Simulation summary

* monoclinic HfO2 (space group P21/c), vacancy of O next to a vacancy of O, charge -3, spin 1/2, on the O site with 4 Hf at a mean 2.20 Å and the O site with 4 Hf at a mean 2.20 Å, about Ci symmetry, nucleus: Hf with 5 O at 2.09 to 2.38 Å, 3.17 Å from the atom with the most spin, mean of 2 alike: DD-PBE0 on HSE06 geometries site spin magnetisation (Voronoi-cell integration) 0.117 electrons
* 4H-SiC (space group P63mc), interstitial C next to interstitial O, 4H polytype, charge -1, spin 1/2, about Cs symmetry, nucleus: Si with 4 C at 1.83 to 1.89 Å, 2.61 Å from the atom with the most spin, mean of 2 alike: PBEsol on HSE06 geometries site spin magnetisation (Voronoi-cell integration) 0.039 electrons
* Si, N-vacancy complex (Vac$_{\mathrm{Si}}$–N$_{\mathrm{Si}}$), charge 0, spin 1/2, about Cs symmetry, nucleus: Si with 4 Si at 2.35 to 2.36 Å, 5.88 Å from the atom with the most spin: r²SCAN on HSE06 geometries site spin magnetisation (Voronoi-cell integration) 0.015 electrons
* α-quartz O$_{2}$Si, C-C pair (C$_{\mathrm{O}}$–C$_{\mathrm{O}}$), charge +1, spin 1/2, about C1 symmetry, nucleus: Si with 3 O at 1.60 to 1.61 Å and 1 C at 1.87 Å, 1.87 Å from the atom with the most spin: DD-PBE0 on HSE06 geometries (remark: this charge is never the stable one) site spin magnetisation (Voronoi-cell integration) 0.029 electrons
* beta-Si3N4 (space group P63/m), interstitial Fe, charge 0, spin 1, about S6 symmetry, nucleus: Si with 4 N at 1.73 to 1.74 Å, 5.76 Å from the atom with the most spin, mean of 6 alike: DD-PBE0 on HSE06 geometries site spin magnetisation (Voronoi-cell integration) -0.001 electrons